DFT results

At the PBEsol level, Ca3Au2Bi2 (Cmmm) shows a total magnetic moment per atom of 0.0 μB per atom. At the r2SCAN+rVV10 level, the (20-21) surface of LiAcBi (P-6m2) shows a surface energy of 0.9 J m⁻². At the r2SCAN level, a (01-12)-oriented surface of delafossite copper indium oxide shows a surface energy of 0.8 J m⁻². At the r2SCAN level, NaSrAs (P-62m) shows a total magnetic moment per atom of 0.0 μB per atom. At the r2SCAN level, BaCu2Se2 (I4/mmm) shows a bulk elastic modulus of 62 GPa. According to G₀W₀@r2SCAN, GaAlN2 (Pmc21) has a calculated E<sub>g</sub>,dir − E<sub>g</sub> (G0W0, no excitonic effects) of 0.00 eV. According to r2SCAN, a (110)-oriented surface of Cu3Au-type Mn<sub>3</sub>Sb has a vacuum work function of 3.7 eV. According to r2SCAN+U, Ni<sub>2</sub>CdO<sub>4</sub> (I4<sub>1</sub>/amd) has a calculated electronic band gap of 0.1 eV.